We ran r²SCAN+rVV10 on a P_{Se} center (3-fold site) in a sheet of PtTa2S2Se4 (dopant: P, 25%) and found that its DOS near EF (about ±0.4 eV) is 0.332 states/eV per atom.

When a V_{N}× center (site 1 of 4) in Ti5NbC2N4 (space group P3m1) (periodic cell with 48 atoms) is calculated with PBEsol, the DOS near EF (about ±0.4 eV) is 0.345 states/eV per atom.

We ran r²SCAN-L on ordered Zr0.5Ti0.5Pd7 (space group P4/mmm) and found that its DOS near EF (about ±0.4 eV) is 0.948 states/eV per atom.

When Nb4MnRuIr6 (space group C2/m) is calculated with HSE06, the DOS near EF (about ±0.4 eV) is 0.398 states/eV per atom, the electron spin polarization in an energy window around EF is -25.04 % and the largest atomic spin magnetic moment is 3.950 μ_B.